{"formula": "delta-WN", "sg": "No. 187", "xc": "PBEsol", "ΘD (elastic) [K]": 519.8}
{"formula": "AgCuCo", "sg": "I4mm", "case": "at 3 GPa", "xc": "vdW-DF", "net spin moment [μB per atom]": 0.54}
{"formula": "Cu3Ag3Sn2", "sg": "No. 25", "xc": "PBEsol", "mean atomic volume [A^3/atom]": 16.1}
{"formula": "MgZn3O4", "sg": "No. 156", "case": "ε_[1-100] = +1.6%, uniaxial", "xc": "PET-OMAD-S+D3(BJ) (machine-learned potential)", "strain energy Es [meV/atom]": 0.987, "uniaxial tensile stress (negative in compression) [GPa]": 1.757}